Simulation summary

r2SCAN run on ThRh2Si2 (I4/mmm) finished: lattice constant a = 4.106 Å, lattice constant c = 10.11 Å, density = 9.623 g/cm³, mean distance to the nearest neighbour = 2.572 Å, shortest distance from Si to its first shell of neighbours = 2.426 Å, longest distance from Si to its first shell of neighbours = 2.471 Å
PBE run on SnPb₅S₄Se₂ (C2/m) finished: lattice constant a = 22.23 Å, lattice constant b = 4.281 Å, lattice constant c = 7.412 Å, density = 7.196 g/cm³, mean distance to the nearest neighbour = 2.999 Å, β of the conventional cell = 109.5 °
r2SCAN run on SnAu₂Ag (Pmm2) finished: lattice constant a = 4.896 Å, lattice constant c = 5.264 Å, density = 13.56 g/cm³, mean distance to the nearest neighbour = 2.928 Å, longest distance from Ag to its first shell of neighbours = 3.034 Å
PBEsol run on Al₂InF₉ (P4/mmm) finished: lattice constant a = 3.846 Å, lattice constant c = 11.32 Å, density = 3.369 g/cm³, mean distance to the nearest neighbour = 1.862 Å, shortest distance from Al to its first shell of neighbours = 1.775 Å, longest distance from Al to its first shell of neighbours = 1.923 Å